Calculated properties

Compound, Space group, Method, Result
Co6CuGa5, Immm, r2SCAN, field gradient Vzz (Cu) -0.20 ×10²¹ V/m²; field gradient's asymmetry (Cu) 0.06; quadrupole coupling size (Cu) 1.09 MHz; highest NQR line (Cu) 0.543 MHz
Er2SiO4S, Cmce, r2SCAN, "electrons per atom (filled shells, S 3p) 4.8; band centre from the valence band top (filled shells, S 3p) -1.96 eV"
HfCuAgZn, F-43m, r2SCAN, mean Bader charge (Hf) 1.59 e; mean Bader charge (Cu) -0.67 e; mean Bader charge (Ag) -0.90 e; mean Bader charge (Zn) -0.02 e
KLiMnI4, I-4, r2SCAN with spin–orbit coupling, magnetic anisotropy constant 0.45 MJ/m³; magnetic anisotropy energy 0.77 meV per magnetic atom
Ba2Ca2SbAsO, I4mm, r2SCAN+rVV10, distance to the next valence band 0.00 eV
La6NSe3S2, C2/m, r2SCAN+rVV10, mean Bader basin volume (La) 22.7 Å³; mean Bader basin volume (N) 18.4 Å³; mean Bader basin volume (Se) 32.3 Å³; mean Bader basin volume (S) 27.0 Å³
Ca2PdPt2, Immm, r2SCAN, energy of formation -0.91 eV/atom
Mo5As4, I4/m, r2SCAN, field gradient Vzz (As) -12.2 ×10²¹ V/m²; field gradient's asymmetry (As) 0.80; quadrupole coupling size (As) 91.8 MHz; highest NQR line (As) 50.6 MHz